{"compound": "osmium (Os)", "space_group": "P63/mmc", "system": "Pd_Os at the (0001) I2 stacking fault", "method": "r2SCAN", "remark": "not checked against measurements; the reference site may not be converged", "ΔE_seg (site adjacent to the fault plane, nearest position, negative = segregation favored) [eV]": -0.525}
{"compound": "germanium (Ge)", "space_group": "Fd-3m", "system": "As_Ge at the (111) CTB, charge state 0, with its electron or hole retained, as under heavy doping", "method": "HSE06 on r²SCAN geometries (VASP)", "remark": "not checked against measurements; the cell has little or no gap", "ΔE_seg (site adjacent to the fault plane, nearest position, negative = segregation favored) [eV]": -0.037}
{"compound": "zinc telluride (ZnTe)", "space_group": "F-43m", "system": "Fe_Zn at the (111) CTB, rotation-type twin, total supercell charge +1", "method": "PBEsol on r²SCAN geometries", "remark": "not checked against measurements", "dopant segregation energy at the site closest to the fault plane, taken from the side of the polar fault with the lower dopant energy, negative values meaning segregation is favored [eV]": -0.013}
{"compound": "indium antimonide (InSb)", "space_group": "F-43m", "system": "Sn substituting for Sb at an intrinsic stacking fault (ISF) on (111), q = -1", "method": "r²SCAN (VASP)", "remark": "not checked against measurements; uncertain by about 0.005 eV from the potential step across the fault", "dopant segregation energy at the site closest to the fault plane, taken from the side of the polar fault with the lower dopant energy, negative values meaning segregation is favored [eV]": 0.019, "minimum segregation energy over sites near the planar fault, for the side of the polar fault on which the defect has the lower energy, negative if bound to the fault [eV]": 0.003}